Formula	Case	Theory	Remark	Ru-F distance at the transition state (a bond that the reaction forms) [Å]	Al-F distance at the transition state (a bond that the reaction breaks) [Å]	Lower bound on the transition state's imaginary frequency [cm-1]
RuAl(110) with 1.0 F per nm² on its terrace	etch step *Ru + *F → RuF(g) (the Ru is an adatom, and takes F from the terrace), 1.00 nm² cell	r2SCAN+rVV10	r2SCAN+rVV10's magnetism here may be an artefact	1.97	2.24	160